DFT results

* rhombohedral Ge2Bi2S2Te3 in R3m, (0001) in-plane biaxial strain of +1.6%: OFR2 theoretical Eg (direct) 0.632 eV
* trigonal CaAt2 in P-3m1: DD-RSH-CAM theoretical Eg (direct) 4.719 eV
* MnAlB in C2/m, +3.6% biaxial strain in the (001) plane, other dimensions held: HSE06 theoretical Eg (direct) 0.993 eV, E_strain 37.55 meV/atom, mean in-plane stress (negative in compression) 15.09 GPa
* rhombohedral CaGeSe2O8 in R-3m, constrained to the CaGeS2O8 lattice: r²SCAN theoretical Eg (direct) 3.286 eV
* monoclinic W2TiS5Te in Cm, (001) in-plane biaxial strain of -0.5%: HSE06+D3 theoretical Eg (direct) 0.846 eV, E_strain 0.470 meV/atom, mean in-plane stress (negative in compression) -0.572 GPa
* trigonal KNiO6I in P312, under uniaxial strain of +2.4% in the [0001] direction: LDA theoretical Eg (direct) 1.343 eV
* tetragonal LiCd2GaSe4 in I-42m: WC theoretical Eg (direct) 1.238 eV
* monoclinic Cd2Hg3ZnS6 in Cm: HSE06 theoretical Eg (direct) 1.261 eV